lattice diffusion of S in Ir / r²SCAN+rVV10 (remark: the same calculation in r2SCAN missed its lab check) / activation energy for migration of the S–vacancy pair on Ir sites: 2.03 eV